First-principles data

HSE06 predicts that rhombohedral beryllium mercury magnesium sulfide (BeHgMg2S4) (R3m) has a computed smallest direct gap of 2.296 eV.